First-principles data

MACE-MPA-0+D3(BJ) (machine-learned potential) run on PbSiCl₆ in C2, +2.4% uniaxial strain along [100] finished: atomic volume = 29.3 Å³/atom
PET-MAD-S 1.6 (machine-learned potential) run on ordered Sn₀.₂₅Si₀.₇₅C in P3m1, +1.5% biaxial strain in the (0001) plane finished: strain energy = 7.821 meV atom⁻¹, mean in-plane stress σ_∥ (positive = tensile) = 6.971 GPa
GGA-PBE run on Fe₂YSb₂ in I4/mmm finished: mass density = 7.062 g/cm^3, average nearest-neighbor distance ⟨d_NN⟩ = 2.754 Å, cell parameter a = 3.901 Å, c = 13.72 Å, avg. NN distance at the Y site (8 neighbors) = 3.217 Å
GGA-PBE run on Al₄Ni₂CoCu in Pmmm, +1% uniaxial strain along [010] finished: theoretical band gap E_g = 0.00 eV
GGA-PBEsol run on Al₅Ag₃ in Amm2, +2.25% uniaxial strain along [001], other dimensions held finished: D(E) averaged from about 0.2 eV below to about 0.2 eV above E_F = 0.348 states/eV per atom, stress along the uniaxial loading direction (positive for tension) = 2.669 GPa
LDA run on ordered Co₂Ge₀.₅Si₀.₅ in P-6m2 finished: D(E) averaged from about 0.2 eV below to about 0.2 eV above E_F = 1.071 states/eV per atom
MACE-MPA-0 (machine-learned potential) run on AlCuCo₆ in P4/mmm (remark: without LO-TO splitting) finished: maximum zone-center phonon frequency (no LO-TO splitting) = 292 cm-1
GGA-PBEsol run on SnPbCl₄, nanosheet finished: conduction band minimum below the vacuum level = 4.34 eV
HSE06@PBE run on Zn4TeSSe2 in P3m1 finished: theoretical band gap E_g = 1.20 eV
GFN1-xTB (tight binding) run on CSi₇ in Amm2, -1% uniaxial strain along [010] finished: theoretical band gap E_g = 0.00 eV
GGA-PBE run on L12 AuPd₃, +1% biaxial strain in the (110) plane finished: mass density = 13.31 g/cm^3, average nearest-neighbor distance ⟨d_NN⟩ = 2.798 Å, smallest first-neighbour distance of palladium = 2.798 Å, distance from palladium to the furthest atom in its first coordination sphere = 2.853 Å, out-of-plane strain ε_⊥ for the (110) orientation = -0.962 %
r2SCAN+rVV10 run on TiMoN₂ in R3m (remark: doubtful: it includes the strain energy of another functional's geometry) finished: ΔE_f = -0.98 eV per atom